r-TiAl2 | BEEF-vdW | density of states within about 0.4 eV of the Fermi level: 0.462 states/eV per atom
cubic F6 Nb1 V1 (space group Fm-3m) | DFT-PBEsol (remark: not the ground state) | density of states within about 0.4 eV of the Fermi level: 0.695 states/eV per atom | spin polarisation near the Fermi level: -36.10 % | largest spin moment on one atom: 2.052 μB
milotaite (PdSbSe), neutral C at an interstitial site (C_i), 24 atoms/cell | DFT-PBEsol | density of states within about 0.4 eV of the Fermi level: 0.430 states/eV per atom
D019 MoCo3, Bi-on-Co substitution (BiCo), 1/18 substitution | DFT-PBEsol | density of states within about 0.4 eV of the Fermi level: 1.062 states/eV per atom | net spin moment of the cell: 0.000 μB | largest spin moment on one atom: 0.000 μB
tetragonal Ca1 N1 Rh1 (space group P42/mmc), neutral C at an interstitial site (C_i), 24 atoms/cell | DFT-r2SCAN | density of states within about 0.4 eV of the Fermi level: 0.397 states/eV per atom
tetragonal Co1 Pt3 Sc2 Si4 (space group P-4m2), Ga-on-Si substitution (GaSi) (site 3 of 3), 1/16 substitution | DFT-r2SCAN | density of states within about 0.4 eV of the Fermi level: 0.447 states/eV per atom
hexagonal ordered Ba0.5Sr0.5 (space group P63/mmc), La-on-Ba substitution (LaBa), 1/18 substitution | HSEsol | density of states within about 0.4 eV of the Fermi level: 1.229 states/eV per atom
triclinic Ga3 Nb10 Sn3 (space group P1) | optB88-vdW | density of states within about 0.4 eV of the Fermi level: 0.648 states/eV per atom
tetragonal Fe1 Ir2 Nb1 (space group P4/mmm), Ta-on-Nb substitution (TaNb), 1/8 substitution | DFT-r2SCAN | density of states within about 0.4 eV of the Fermi level: 0.671 states/eV per atom | spin polarisation near the Fermi level: -7.99 % | net spin moment of the cell: 15.53 μB | largest spin moment on one atom: 2.428 μB
HfCoSi (space group Pnma) | DFT-HSE06 | density of states within about 0.4 eV of the Fermi level: 0.487 states/eV per atom
tetragonal As2 Fe1 Zr1 (space group P4/nmm), neutral As self-interstitial (As_i), 32 atoms/cell | vdW-DF-cx | density of states within about 0.4 eV of the Fermi level: 0.595 states/eV per atom
LuAg4 (space group C2/m), neutral Lu vacancy, 30-atom cell | BEEF-vdW | density of states within about 0.4 eV of the Fermi level: 0.352 states/eV per atom
trigonal Ir1 Sb2 Zr6 (space group P31m), neutral Sb antisite on the Zr site (SbZr) (14-fold site), 27 atoms/cell | r2SCAN+SOC | density of states within about 0.4 eV of the Fermi level: 0.673 states/eV per atom
monoclinic ordered Sn0.25Si1.25Ge0.5C (space group Pm) | DFT-r2SCAN | density of states within about 0.4 eV of the Fermi level: 0.150 states/eV per atom
tetragonal Al6 Cu1 Ir1 (space group P4/mmm), Co-on-Cu substitution (CoCu), 1/4 substitution | HSE12 | density of states within about 0.4 eV of the Fermi level: 0.308 states/eV per atom
tetragonal C2 Fe1 U1 (space group P4/nmm) | LDA+SOC | density of states within about 0.4 eV of the Fermi level: 1.244 states/eV per atom